Simulation summary

Q: What does PET-OMAD-S (machine-learned potential) give for orthorhombic InTaO4 [Cmcm] ((001) in-plane biaxial strain of -2.4%)?
A: The strain energy per atom is 8.478 meV per atom and the average in-plane stress (tensile positive) is -3.808 GPa.

Task: estimate the r2SCAN meta-GGA result for α-PbO2 [Pbcn] (-2.4% uniaxial strain along [100], other dimensions held).
Answer: strain energy per atom 5.519 meV per atom and applied uniaxial stress (σ > 0 for tension) -4.924 GPa

Q: What does PET-OMat-S (machine-learned potential) give for monoclinic NiMo2Si2 [C2/m] (-1% [001] uniaxial strain)?
A: The strain energy per atom is -0.148 meV per atom and the applied uniaxial stress (σ > 0 for tension) is -0.246 GPa.

Q: What does PET-MAD-S 1.6 (machine-learned potential) give for orthorhombic Zr2PdSi2 [Immm] (+3% [010] uniaxial strain, lateral dimensions fixed)?
A: The strain energy per atom is 9.858 meV per atom and the applied uniaxial stress (σ > 0 for tension) is 6.093 GPa.

Task: estimate the SevenNet-l3i5 (machine-learned potential) result for MoO2 [Pa-3] (+1.2% shear strain between [001] and [110]).
Answer: strain energy per atom 0.411 meV per atom and τ_shear 0.955 GPa

Task: estimate the r2SCAN+D3(BJ) result for triclinic C7H9NO2Se [P1] (+2.4% [001] uniaxial strain) (remark: doubtful: the cell isn't fully relaxed).
Answer: strain energy per atom 0.606 meV per atom and applied uniaxial stress (σ > 0 for tension) 0.627 GPa

Task: estimate the HSE06 hybrid DFT result for Si-III (+3% [110] uniaxial strain).
Answer: strain energy per atom 8.712 meV per atom and applied uniaxial stress (σ > 0 for tension) 5.102 GPa

Q: What does SevenNet-0 (machine-learned potential) give for orthorhombic BaCu2O3 [Cmmm] ((001) in-plane biaxial strain of +1%)?
A: The strain energy per atom is 2.855 meV per atom and the average in-plane stress (tensile positive) is 2.907 GPa.

Task: estimate the DFT (PBEsol) result for orthorhombic Ba4Mg4AsP3O2 [Amm2] (-4.5% equibiaxial strain in (010), other strain components zero) (remark: doubtful: two programs disagree under PBEsol).
Answer: strain energy per atom 41.95 meV per atom

Task: estimate the PET-MAD-S 1.6 (machine-learned potential) result for Sn4CSi3 [Amm2] (+1% biaxial strain in the (001) plane, other dimensions held).
Answer: strain energy per atom 2.150 meV per atom and average in-plane stress (tensile positive) 1.389 GPa

Q: What does DFT (PBEsol) give for Y6ScGaN8 [P2/m] (+3% biaxial strain in the (001) plane, other dimensions held)?
A: The strain energy per atom is 29.97 meV per atom and the average in-plane stress (tensile positive) is 11.43 GPa.

Q: What does r2SCAN meta-GGA give for Sc4Pt3Zn [P4/mmm] (+0.8% biaxial strain in the (001) plane) (remark: doubtful)?
A: The strain energy per atom is 1.624 meV per atom.

Q: What does r2SCAN+D3(BJ) give for tetragonal CI4 [I-42m] (+1.6% [110] uniaxial strain, lateral dimensions fixed)?
A: The strain energy per atom is 0.369 meV per atom and the applied uniaxial stress (σ > 0 for tension) is 0.217 GPa.

Q: What does MACE-MPA-0+D3(BJ) (machine-learned potential) give for orthorhombic Zn2OCl2 [Fddd] (+1% [001] uniaxial strain)?
A: The strain energy per atom is 0.461 meV per atom and the applied uniaxial stress (σ > 0 for tension) is 0.879 GPa.

Task: estimate the DFT (PBEsol) result for orthorhombic Ba2CdS3 [Pnma] (+1.8% shear deformation between [100] and [001]).
Answer: strain energy per atom 0.702 meV per atom and τ_shear 0.459 GPa

Q: What does r2SCAN meta-GGA give for LiNbO3-type ZnTiO3 [R3c] (+2.25% shear deformation between [0001] and [1-100])?
A: The strain energy per atom is 1.114 meV per atom and the τ_shear is 1.591 GPa.

Q: What does CHGNet 0.3.0 (machine-learned potential) give for anti-ThCr2Si2-type Gd2BiO2 ((001) in-plane biaxial strain of +2%)?
A: The strain energy per atom is 6.639 meV per atom and the average in-plane stress (tensile positive) is 2.389 GPa.

Q: What does MEAM (force field) give for cubic Pd [Fm-3m] ((111) in-plane biaxial strain of -0.75%)?
A: The strain energy per atom is 1.564 meV per atom and the average in-plane stress (tensile positive) is -2.330 GPa.

Task: estimate the DFT (PBEsol) result for Sr3Ru2O7 [I4/mmm] (+1% biaxial strain in the (110) plane) (remark: doubtful).
Answer: strain energy per atom 2.150 meV per atom and average in-plane stress (tensile positive) 2.081 GPa

Q: What does MACE-MPA-0 (machine-learned potential) give for wolframite-type MnMoO4 ((001) in-plane biaxial strain of -1.5%)?
A: The strain energy per atom is 3.219 meV per atom and the average in-plane stress (tensile positive) is -2.909 GPa.

Task: estimate the PET-OMat-S (machine-learned potential) result for tetragonal NpCu4Al8 [I4/mmm] (+4.5% equibiaxial strain in (001), other strain components zero).
Answer: strain energy per atom 41.81 meV per atom and average in-plane stress (tensile positive) 8.738 GPa

Task: estimate the PET-MAD-S 1.6 (machine-learned potential) result for hexagonal La2O3 [P-3m1] (+1.8% shear strain between [11-20] and [1-100]).
Answer: strain energy per atom 0.582 meV per atom and τ_shear 0.628 GPa

Q: What does PET-OMAD-S (machine-learned potential) give for orthorhombic TiIrSi [Pnma] (+0.5% [001] uniaxial strain)?
A: The strain energy per atom is 0.285 meV per atom and the applied uniaxial stress (σ > 0 for tension) is 1.312 GPa.

Task: estimate the CHGNet 0.3.0 (machine-learned potential) result for La2Pd2Ag [Cmmm] (-1% biaxial strain in the (001) plane).
Answer: strain energy per atom 0.994 meV per atom and average in-plane stress (tensile positive) -0.650 GPa